Formula  Symmetry  System  Theory  Remark  Result
Σ89 (994)[1-10] symmetric tilt grain boundary in bcc W  -  -  PBEsol + Landauer transport  the same calculation in r2SCAN missed its lab check  area-specific resistance 1.23 fΩ m²; average probability of electron reflection 53.0 %; areal Landauer conductance 0.4292 ×10¹⁵ S/m²
NiAl (nickel monoaluminide)  Pm-3m, No. 221  interstitial P (P_i), ground-state site, P source: PH3, by-product: H2  PBEsol on rescaled r²SCAN geometries  not checked against measurements  solution energy without ZPE correction 3.77 eV; E_sol incl. r2SCAN ZPE 3.61 eV
H2* dissociation to 2 H* on acac/Ir(111) at 3.1 acac/nm²  -  1.61 nm² cell, acac: acetylacetonate  harmonic transition-state theory on optB88-vdW//rev-vdW-DF2  the same calculation in rev-vdW-DF2 missed its lab check on clean surfaces' barriers; an adsorbed state may be short-lived; only a state on top of the layer, and a chemisorbed one may have been missed; it may split as it lands; the layer has a lower arrangement that the search missed; the search may have missed a lower arrangement of the layer; no saddle, as the path falls straight to the products  log₁₀ of the forward rate constant k_f (s⁻¹) at 200 °C 10.2; log₁₀ of the forward rate constant k_f (s⁻¹) at 300 °C 10.2; log₁₀ of the forward rate constant k_f (s⁻¹) at 400 °C 10.2
reduced-density amorphous InGaZnO4 (ρ = 4.75 g cm⁻³)  -  Zn atom (neighbours O at 1.93, 1.98, 2.04 and 2.09 Å; nearest metal Ga at 2.99 Å; 2.55 Å from the defect) at interstitial H (charge +1; as a hydroxyl; nearest metals Zn at 2.4 Å, In at 2.5 Å, Zn at 2.6 Å, Ga at 3.3 Å and Ga at 3.7 Å)  r²SCAN  not checked against measurements; a learned potential made the glass; without the cell's charged background, about 0.2 eV higher per unit of positive charge; with the core hole its sign may differ  Zn 1s binding energy shift in the initial-state approximation, relative to the Zn mean in the pristine film -0.17 eV; Zn 1s binding energy shift in the initial-state approximation, relative to the same atom without the defect 0.49 eV
(CH3)2CHNHC(CH3)2 + H channel of gas-phase HNiPr2 dissociation  -  parent molecule: diisopropylamine  ωB97M-V//ωB97X-D3(BJ)  not checked against measurements  bond dissociation energy (BDE) at 0 K 3.77 eV
CoF⁻ + CO channel of dissociative attachment to CoF(CO) in the gas phase  -  -  r²SCAN-D4//ωB97X-D3(BJ)  not checked against measurements  thermochemical threshold E_th(0 K) 0.94 eV
bare (100) face of TiN  -  reaction RuO4 → RuO3* + O* at a full inhibitor layer of pyridine (bound by pyridine → C5H4N* + ½ H2; 4.5 per nm²), 1.78 nm² surface unit cell  r²SCAN+rVV10  not checked against measurements; its electronic state is in doubt; other bonds change too  ΔE_r for forming the adsorbed products from the non-interacting reactants -6.23 eV
diffusion of the Al self-interstitial along the Σ5 (310)[001] symmetric tilt grain boundary in L12 Al3Sc  -  -  r²SCAN  not checked against measurements  defect segregation energy with respect to bulk Al3Sc (negative = bound) -2.32 eV